When the (10-10) facet of Ba5Cr5O14 (space group No. 164) is calculated with r2SCAN, the surface energy is 0.88 J/m2. When Mg3TeSe2 (space group No. 9) is calculated with HSE06, the theoretical band gap is 3.25 eV. When wurtzite-stannite copper cadmium germanium sulfide (space group No. 31) is calculated with r²SCANh, of the electrons alone, at long wavelengths, the birefringence is 0.094 and the refractive index is 2.609. When the (10-10) facet of TaCo3Ga2 (space group No. 164) is calculated with PBEsol, the work function is 4.72 eV. When Si2BP (space group No. 122) is calculated with GW (G0W0 from r²SCAN), the theoretical band gap is 1.07 eV. When Ga3BN4 (space group No. 8) is calculated with r²SCANh, of the electrons alone, at long wavelengths, the birefringence is 0.045 and the refractive index is 2.274. When the (1 0 1) facet of Ba3GeO5 (space group No. 140) is calculated with r2SCAN, the ionization potential is 4.32 eV. We ran r2SCAN on Sc3Co2Si3 (space group No. 63) and found that its volume is 15.6 Å³/atom.